First-principles data

crystal	space group	case	functional	bulk modulus B$_{0}$ [GPa]
BaSrZr2O6	Pmm2	-	GGA-PBEsol	155
Al1 As2 Ga1	P$\bar{4}$m2, no. 115	on the lattice of GaAlP2	PET-OMAD-S+D3(BJ) (machine-learned potential)	120